Computed values

Pd$_{2}$Ge in P31m, As on the Pd site (As$_{\mathrm{Pd}}$) (11-fold site), 1 of 18 replaced | PBEsol | density of states within about 0.4 eV of the Fermi level 0.236 states/eV per atom
Mg2Cu3Ge in P63/mmc, Cd substituting for Mg, 1 in 12 | HSE06 | substitution energy 0.47 eV
HfPdCu, (110)-oriented slab, thickness of about 7 Å, with substitution of the outermost Cu by Zn | PBEsol | mean distance to the nearest neighbour 2.686 Å | height between the outermost atoms 4.976 Å | distance from a replaced site to the nearest atom of the rest of the film 2.701 Å
IrPdSi2 in Pmc21, (010) surface, 12.1 Å film | HSE06 (remark: doubtful) | work function 4.34 eV
In3Ga2AsSb4 in Cm, (010) surface, 6.7 Å film | r2SCAN | ionization energy 4.88 eV
Hf$_{3}$ZrSe$_{6}$Te$_{2}$ in Cm, isolated sheet, 1L | HSE06+D3 | ionization energy 5.44 eV
BeZn2Hg2Te5 in Pm | PBEsol | formation energy -0.24 eV/atom
Ba2LaFeO6 in Fm-3m | HSE06 (remark: not the ground state) | theoretical widest gap near the Fermi level 2.217 eV | theoretical gap between filled and empty levels 2.217 eV | largest spin moment on one atom 2.826 μB
chalcopyrite Ga$_{0.5}$Al$_{0.5}$As (110) surface, 14.0 Å thick | HISS+SOC | ionization energy 5.80 eV
Hf$_{2}$Pt$_{2}$GaBi, (110)-oriented slab, thickness of about 9 Å, with substitution of the outermost Bi by Sb | PBEsol | work function 4.17 eV
Mn$_{2}$Zr$_{2}$CGe$_{2}$ in I4/mmm | LDA | net magnetic moment 0.44 μB/atom
CoNi$_{3}$Cu$_{2}$Al$_{6}$ in P4mm | r2SCAN | formation energy -0.51 eV/atom
Ti2WNi in P4/mmm | HSE06 (remark: doubtful: it includes the strain energy of another functional's geometry) | formation energy -0.15 eV/atom
RhSn$_{4}$ in Ccce | LDA | density of states within about 0.2 eV of the Fermi level 0.359 states/eV per atom
YAgSe$_{2}$ (100) surface in P$\bar{4}$2$_{1}$m, 13.2 Å thick | TASK | electron affinity 3.76 eV
MgPb$_{6}$S$_{7}$ in C2/m | PBEsol (remark: without LO-TO splitting) | highest zone-center phonon frequency 246 cm-1
Cd5S2Se3 in I-4m2 | PBEsol | formation energy -0.59 eV/atom
MnGe$_{4}$Se$_{5}$ in I4 | r2SCAN | net magnetic moment 0.50 μB/atom
silver ferrite, (001)-oriented slab, about 10 Å thick, orientation given in the ordered crystal's axes, with copper in place of the outermost silver | r2SCAN | density of states within about 0.2 eV of the Fermi level 0.383 states/eV per atom | spin polarisation near the Fermi level 27.03 % | largest spin moment on one atom 3.870 μB
BaGa in P6$_{3}$/mmc, neutral vacant Ga site (Va$_{\mathrm{Ga}}$), calculated in a cell of 24 atoms | HSEsol (remark: doubtful) | density of states within about 0.4 eV of the Fermi level 0.665 states/eV per atom
Co$_{5}$IrCu$_{2}$Al$_{6}$ in Pm | r2SCAN (remark: doubtful) | energy of mixing from Co3CuAl3 and Ir3CuAl3 in the R3m structure -21.03 meV/atom
scandium thiophosphate in P$\bar{1}$ | rev-vdW-DF2 | formation energy -1.06 eV/atom
Ta$_{13}$Cr$_{3}$ in Amm2, neutral vacant Cr site (Va$_{\mathrm{Cr}}$) (14-fold site), supercell size: 32 atoms, chemical potential limit: Ta-rich | HSE06 (remark: doubtful: it includes the strain energy of another functional's geometry) | formation energy 3.14 eV
Ti3Ru in Cmcm, (010) surface, 8.8 Å film | PBEsol | theoretical band gap 0.00 eV